rSCAN predicts that Ti3SrBa2O9 (space group Amm2) (under uniaxial strain of -2.25% in the [100] direction, other dimensions fixed) has a calculated smallest direct gap of 2.768 eV.
HSE06@PBE gives Sb2As2Se3Te3 (space group Pm) a calculated smallest direct gap of 0.623 eV.